Cr₄N [P-43m] by PET-OMat-S (machine-learned potential) → average volume per atom 11.4 Å^3/atom
TiSiS₄ [P-4m2] by LDA → elastic stiffness constant C13 12.22 GPa, elastic stiffness constant C33 41.61 GPa, elastic stiffness constant C44 10.19 GPa, VRH Poisson's ratio 0.285
LiAgIn2Te4 [I-4] by PBEsol → CBM effective mass 0.10 mₑ
Mn₂ZnAl [P4/mmm] by PBEsol → calculated band-gap energy 0.00 eV
SnSSe, two-dimensional structure, +1% equibiaxial in-plane strain by HSE06 → calculated band-gap energy 1.76 eV
Heusler TaRu₂Al [Fm-3m] by PBE → formation energy -0.71 eV/atom
CdZn₃S₂Te₂ [Cmm2], under biaxial strain of -1% in the (010) plane by HSE06@PBE → calculated minimum direct band gap 1.458 eV
BaSr2Hf3O9 [P4/mmm] by optB88-vdW (remark: doubtful: it includes the strain energy of another functional's geometry) → formation energy -3.76 eV/atom